tungsten (W) in Im-3m, Rh_W at the 1/2⟨111⟩ screw dislocation, 1/2⟨111⟩ dislocation, line along ⟨111⟩, one defect every 8.2 Å along the dislocation | GGA-PBEsol | nearest-neighbor distance of Rh in the bulk: 2.75 Å | Löwdin charge of Rh in the bulk: 0.24 e